Calculated properties

1. dissociation of gas-phase CF$_{3}$CH$_{2}$I on electron capture into neutral F and a loose fragment complex of overall formula CH$_{2}$ICF$_{2}$⁻, parent molecule: 1,1,1-trifluoro-2-iodoethane: ωB97M-V//ωB97X-D3(BJ) (remark: not checked against measurements) thermochemical threshold at 0 K 1.68 eV
2. electron-induced dipolar dissociation of gaseous MoF$_{2}$ into F⁻ and MoF⁺: CCSD(T)//ωB97X-D3(BJ) (remark: not checked against measurements) thermochemical threshold at 0 K 9.92 eV
3. gas-phase ion-pair formation e⁻ + Ge(OMe) → Ge⁻ + OCH3⁺ (rearranged) + e⁻: CCSD(T)//ωB97X-D3(BJ) (remark: not checked against measurements) thermochemical threshold at 0 K 9.57 eV
4. electron-induced dipolar dissociation of gaseous MoO$_{2}$S into O⁻ and MoOS⁺: r2SCAN-D4//ωB97X-D3(BJ) (remark: not checked against measurements) thermochemical threshold at 0 K 12.87 eV
5. the gas-phase ion-pair formation e⁻ + TaF(OH) → TaF⁺ + OH⁻ + e⁻: PBE0-D3(BJ)//ωB97X-D3(BJ) (remark: not checked against measurements; a ground state's spin is unsure) thermochemical threshold at 0 K 11.47 eV
6. gas-phase dissociative electron attachment e⁻ + Si(O)MeF → SiOF⁻ + CH3: ωB97M-V//ωB97X-D3(BJ) (remark: not checked against measurements) thermochemical threshold at 0 K 0.82 eV
7. gas-phase electron-impact reaction e + Sc(SiH$_{3}$)$_{3}$ → Sc(SiH$_{3}$)$_{2}$⁺ + SiH$_{3}$ + 2e with rearrangement of the cation: CCSD(T)//ωB97X-D3(BJ) (remark: not checked against measurements) thermochemical threshold at 0 K 8.80 eV
8. gas-phase ion-pair formation e⁻ + Me2NNH2 → NMe2⁺ + NH2⁻ + e⁻, parent molecule: 1,1-dimethylhydrazine: PBE0-D3(BJ)//ωB97X-D3(BJ) (remark: not checked against measurements; a ground state's spin is unsure; the ion is taken intact, though it has a lower isomer) thermochemical threshold at 0 K 10.63 eV
9. SiCl$_{2}$Br + H⁺ + 2e⁻ channel in the electron ionization of gas-phase SiHCl$_{2}$Br: CCSD(T)//ωB97X-D3(BJ) (remark: not checked against measurements) thermochemical threshold at 0 K 17.48 eV
10. the gas-phase dissociative electron attachment e⁻ + SiF2(NH2) → SiF2⁻ + NH2: ωB97M-V//ωB97X-D3(BJ) (remark: not checked against measurements) thermochemical threshold at 0 K 2.18 eV
11. gas-phase electron-impact dissociative ionization Rh(NH$_{3}$) + e⁻ → NH$_{3}$⁺ + Rh + 2e⁻: PBE0-D3(BJ)//ωB97X-D3(BJ) (remark: not checked against measurements; a ground state's spin is unsure; an atom's spin-orbit lowering may be too small) thermochemical threshold at 0 K 10.78 eV
12. dissociative electron ionisation of isolated CuF(OH) (products: CuF, OH⁺, 2 e⁻): CCSD(T)//ωB97X-D3(BJ) (remark: not checked against measurements) thermochemical threshold at 0 K 15.72 eV